Computed values

We ran RPBE//rev-vdW-DF2 on Al(CH3)2Cp adsorbed on Al-terminated D023-ZrAl3(110) (remark: the same calculation in rev-vdW-DF2 missed its lab check; some starts fell apart, so it may be short-lived) and found that its formation energy (against Al(CH3)2Cp(g)) is -0.12 eV and its formation energy (against Al(s), CH4(g) and H2(g)) is 7.69 eV.
We ran PBEsol on the band of the antisymmetric Si-N stretch of NH bonded to two Si (one mode per cell) at the reacting site before the step N-H* + Si(nPr)Cl3 → N-Si(nPr)Cl2* + HCl on (0001) face of beta-Si3N4 carrying 6.0 NH2 sites and 6.0 NH sites per nm² (1.5 nm² cell) (remark: such values missed their lab check in r2SCAN+rVV10; less sure, as it couples to atoms that were held) and found that its harmonic wavenumber is 930 cm-1.
We ran RPBE//rev-vdW-DF2 on the reaction IrCp(CO)2* → IrCp(CO)* + CO* on Ir(111) precovered with 1.9 (Cp) per nm² (1.61 nm² cell) (remark: an adsorbate's ring lies on the surface, and has nearly left its metal; the layer has a lower arrangement that the search missed; the top lies below the separated reactants or products) and found that its activation barrier from the adsorbed reactant is -0.50 eV.
When the reaction Al* + 3 F* + 2 HNMe2(g) → Al vacancy + AlF(NMe2)2(g) + 2 HF(g) at a top Al atom (originally bonded to 6 F) on six-coordinate site of α-AlF3(01-12) (1.92 nm² cell) is calculated with rev-vdW-DF2//r²SCAN+rVV10 (remark: r2SCAN+rVV10 missed its lab check on which materials etch), the overall reaction energy per atom removed is 6.72 eV.